Calculated properties

Task: estimate the r²SCAN result for Sc4SiN3 (P63/mmc).
Answer: bulk modulus 165 GPa

Q: What does the study of doping limits (r2SCAN+rVV10, against HSE06's band edges) give for La2Se3 (Pnma)?
A: The p-type doping limit above the valence-band top is -0.10 eV and the n-type doping limit below the conduction-band bottom is -1.34 eV.